Calculated properties

crystal; symmetry; case; theory; formation energy [eV]
Bi2Sb2Te3; R-3m, no. 166; neutral Te_Sb defect, 28-atom simulation cell, with respect to the elemental phases; r2SCAN; 0.96